TiPbSb2 in R3m (uniaxially strained by -1.2% along [0001]) was studied in GGA-PBE (remark: without LO-TO splitting), where its ω_max(Γ) equals 252 1/cm.

ordered PbZr0.5Ti0.5O3 in P4mm (uniaxially strained by +0.5% along [110]) was studied in GGA-PBE, where its cell length a equals 5.678 angstrom, its lattice parameter c equals 4.412 angstrom, its theoretical density equals 7.581 g/cm3, its mean nearest-neighbor separation equals 2.045 angstrom, its first-shell Zr bond distance (max.) equals 2.108 angstrom and its ⟨ε⊥⟩ equals -0.350 %.

TaSiC2 in P63mc (external pressure of 6 GPa) was studied in GGA-PBE, where its cell length a equals 3.180 angstrom, its lattice parameter c equals 11.02 angstrom, its theoretical density equals 8.016 g/cm3 and its mean nearest-neighbor separation equals 1.949 angstrom.

Within GGA-PBE, AuIrTi6 in Pm-3 (uniaxially strained by +1.5% along [001]) is found to have a density of states within about 0.2 eV of the Fermi energy of 1.234 states/eV per atom.

Within AM05, HfV2C2Si in P3m1 (-2.4% biaxial strain in the (0001) plane) is found to have a density of states within about 0.2 eV of the Fermi energy of 0.722 states/eV per atom.

Hf3GeO8 in Pmmm (lattice parameters set to Hf3WO8 values) was studied in GGA-PBEsol, where its calculated E_gap equals 0.9 eV.

Within HSE, ordered Ge0.5Si0.5N in P3m1 is found to have a calculated lowest direct bandgap of 2.114 eV.

rhombohedral BaTiO3 in R3m (+1.5% uniaxial strain along [0001]) was studied in SevenNet-0 (machine-learned potential), where its E_strained − E_unstrained equals 1.603 meV per atom and its uniaxial stress σ (positive in tension) equals 2.474 GPa.

Within PET-OMAD-S+D3(BJ) (machine-learned potential), ordered WSe1.25Te0.75 in P3m1 is found to have an average volume per atom of 20 Å³ per atom.

Within GGA-PBE, ordered NaBiS1.5Se0.5 in Imm2 (uniaxially strained by -3.6% along [010]) is found to have an average volume per atom of 24 Å³ per atom.

Within GGA-PBEsol, ordered Mg0.25Cd0.5Zn0.25O in Pm (-0.8% biaxial strain parallel to (100)) is found to have a first-shell Cd bond distance (max.) of 2.224 angstrom and an εzz (z normal to the (100) plane) of 1.336 %.

Within GGA-PBEsol, NiFeB in Fmmm is found to have a density of states within about 0.2 eV of the Fermi energy of 0.847 states/eV per atom, a degree of spin polarisation around EF of -7.40 % and a maximum atom-resolved spin moment of 1.592 Bohr magnetons.

Within PET-OMat-S (machine-learned potential), Pd3Pt3CoMn in P-4m2 is found to have an elastic tensor component C44 of 93.31 GPa, a νH of 0.330, a longitudinal sound velocity vl (polycrystalline) of 4.276 km/s, a vt (polycrystal) of 2.153 km/s and a Debye temperature (elastic) of 292.7 K.

thortveitite-type yttrium pyrosilicate was studied in GGA-PBE, where its hole conductivity effective mass (directional harmonic mean) equals 2.529 m_0.

Within LDA, Sn2SiO2 in I-4m2 is found to have a density of states within about 0.2 eV of the Fermi energy of 0.350 states/eV per atom.

Within GGA-PBEsol, Pb3Zr in I4/mmm (remark: without LO-TO splitting) is found to have an ω_max(Γ) of 127 1/cm.